Calculated properties

- HfCoSi (P4/nmm), (100) surface, 11.1 Å film: HISS calculated band-gap energy 0.00 eV
- Ti2Ge (I4/mmm), Pb substituting for Ge, 1 in 10: LDA (remark: doubtful: it includes the strain energy of another functional's geometry) substitution energy E_sub 1.76 eV
- Zn2Sn2GeO8 (C2/m): PBEsol min. internuclear distance 1.883 Å
- orthorhombic Hf1 Si2 Ta2 W1 (Fmm2): PBEsol atomic volume 15.9 Å³/atom
- cubic Au1 La4 Pt3 (Pm-3m), neutral gold-on-lanthanum antisite (next to 2 Au and 4 Pt), 32 atoms/cell: PBEsol density of states N(E) averaged over approximately EF ± 0.4 eV 0.566 states/eV per atom
- monoclinic Ag2 Al1 (P2/m), lithium replacing silver (next to 10 Ag and 2 Al), 1 out of 16: OFR2 (remark: doubtful) density of states N(E) averaged over approximately EF ± 0.4 eV 0.265 states/eV per atom
- cotunnite HfO2: PBEsol calculated band-gap energy 3.29 eV [measured: HfO2 (phase not stated): band gap = 6.0 eV]
- ScAgGa (P63/mmc), (11-20) surface, 6.7 Å film: HSE06 (remark: doubtful: it includes the strain energy of another functional's geometry) surface formation energy 1.44 J/m2